First-principles data

With DFT (PBEsol), we obtain for orthorhombic ordered Sr0.5Ca0.5Ru2P2 in Cmmm, No. 65 a volume per atom of 16.5 Å3/atom.

Calculations on monoclinic AlGaSSe2 in Cc, No. 9 with hybrid DFT (HSE06) yield a volume per atom of 24.5 Å3/atom.

Calculations on rhombohedral CuGePTe in R3m, No. 160 with DFT (PBEsol) yield a volume per atom of 22.8 Å3/atom.

With DFT (r2SCAN), we obtain for tetragonal AgPdLu2 in P4/mmm, No. 123 (uniaxial [110] strain of +1.5%) a volume per atom of 21.1 Å3/atom.

With DFT (PBEsol), we obtain for CaZnGe in P63mc (at 0.5 GPa) a volume per atom of 19.9 Å3/atom.

Calculations on Ta3NbW2 in P4/mmm with optB86b-vdW yield a volume per atom of 17.1 Å3/atom.

With hybrid DFT (HSE06), we obtain for monoclinic NiPt2Co in P2/m, No. 10 (under biaxial strain of -1.2% in the (001) plane) a volume per atom of 13.5 Å3/atom.

Calculations on orthorhombic InMnSi in Pmmm, No. 47 with hybrid DFT (HSE06) yield a volume per atom of 20.1 Å3/atom.

Calculations on monoclinic ordered Ac2Se0.5S1.5Te in Cm, No. 8 with MACE-MPA-0+D3(BJ) (machine-learned potential) yield a volume per atom of 31.9 Å3/atom.

With DFT (PBEsol), we obtain for HfTiSi in Ima2 a volume per atom of 16.7 Å3/atom.

With PET-MAD-S 1.6 (machine-learned potential), we obtain for inverse spinel Mg2TiO4 in Imma a volume per atom of 10.7 Å3/atom.

Calculations on CsKBe2Br6 in Cm with hybrid DFT (HSE06) yield a volume per atom of 34.5 Å3/atom.